Calculated properties

Calculations on TeSe3O (P1) with HSE06+SOC yield an equilibrium electron-hole pair density of the undoped crystal at 900 K of 5.3e+15 cm⁻³.